First-principles data

orthorhombic MgVO3 (Cmcm), cadmium at the vanadium position, substitution level 1/8 / r²SCAN+rVV10 (remark: doubtful: it includes the strain energy of another functional's geometry) / substitution energy 4.99 eV